Simulation summary

Compound	Symmetry	Case	Method	Remark	Highest Γ-point phonon frequency [1/cm]
CaPtLi2	P4/mmm	-	GGA-PBEsol	without LO-TO splitting	399
VMoIrRh	Pmmm	-	PET-OMat-S (machine-learned potential)	without LO-TO splitting	225
Al6P3AsSb2	P3m1	-	PET-OMAD-S (machine-learned potential)	without LO-TO splitting	433
CdInAsS	R3m	-	PET-OMAD-S (machine-learned potential)	without LO-TO splitting	269
Ti3Nb3C4Si2	P3m1	-	PET-OMAD-S (machine-learned potential)	without LO-TO splitting	644
AuAg3In2	Amm2	-	GGA-PBEsol	without LO-TO splitting	150
Ir4P4Te3S	R3	+3% biaxial strain in the (0001) plane	r²SCAN	without LO-TO splitting	382
CaAl2SnO6	R3	-	SevenNet-0 (machine-learned potential)	without LO-TO splitting	687
NaAgPtF6	P312	-	GGA-PBEsol	without LO-TO splitting	556
In4NAs3	P3m1	on the lattice of In4NP3	PET-MAD-S 1.6 (machine-learned potential)	without LO-TO splitting	550
Hf2TiSnC4	P3m1	-	GGA-PBEsol	without LO-TO splitting	737
CoNi3	R-3m	+2.4% biaxial strain in the (0001) plane	GGA-PBEsol	without LO-TO splitting	306
SrMgO2	P4/nmm	-	MACE-MPA-0 (machine-learned potential)	without LO-TO splitting	583
ScZrN	P-6m2	-	PET-OMat-S (machine-learned potential)	without LO-TO splitting	527
Ta2Pt	I4/mcm	-	GGA-PBEsol	without LO-TO splitting	281
In2GaAl2P5	I-4m2	-	PET-MAD-S 1.6 (machine-learned potential)	without LO-TO splitting	446
FrRbK2OI2	I4mm	-	r²SCAN+D3(BJ)	without LO-TO splitting	269
BaMnPF	P4/nmm	-	HSE	without LO-TO splitting	309
Cd3Hg3Se2Te4	Cm	+2.4% uniaxial strain along [010], other dimensions held	Stillinger-Weber (force field)	without LO-TO splitting	230
Nb5W	Cmmm	-	GGA-PBEsol	without LO-TO splitting	232
Na2ScO6Br	R-3	-	SOGGA	without LO-TO splitting	743
Sc3ZrCu2	P4/mmm	-1.2% biaxial strain in the (001) plane	GGA-PBEsol	without LO-TO splitting	216
MgCrO4	P21/c	-	HSE	without LO-TO splitting	1088
MgPbSn2Te4	P2/m	+1.5% biaxial strain in the (001) plane	GGA-PBEsol	without LO-TO splitting	162
LaNi3Cu2	P6/mmm	+2.4% biaxial strain in the (0001) plane	HSE	without LO-TO splitting	281
Fe6AlGaSi4	I4/mmm	+3% uniaxial strain along [001], other dimensions held	r²SCAN	without LO-TO splitting	424
Ca2BaTe3	P-3m1	-	r²SCAN	without LO-TO splitting	211
MgZnS2	R3m	-	GGA-PBEsol	without LO-TO splitting	362
Mg4ZnCdS6	C2/m	at 5 GPa	GGA-PBEsol	without LO-TO splitting	394
Ga2Te2BrI	Cm	on the lattice of Al2Te2BrI	HSE06+D3	without LO-TO splitting	295
LaClBrI	R3m	-	BEEF-vdW	without LO-TO splitting	252
Ru2NiAl3	P4/mmm	-	r²SCAN	without LO-TO splitting	357